First-principles data

Stillinger-Weber (force field) gives Cd₃Hg₃SSe₅ (P3m1, trigonal) an incompressibility of 54 GPa.

rigid-ion Morse (force field) gives Ca₂TiSnO₆ (calcium titanium tin oxide) (Pmm2, orthorhombic) (remark: doubtful) an incompressibility of 167 GPa.